Computed values

According to DD-RSH-CAM, W replacing C in orthorhombic Si2CN4 in Aea2 has a minimum W–N interatomic distance in charge state +2 of 1.71 Å, a Δr(W) from the lattice site, q = +2 of 1.20 Å, a minimum W–N interatomic distance in charge state +1 of 1.73 Å, a Δr(W) from the lattice site, q = +1 of 1.15 Å, a minimum W–N interatomic distance in charge state -1 of 1.76 Å and a Δr(W) from the lattice site, q = -1 of 1.21 Å.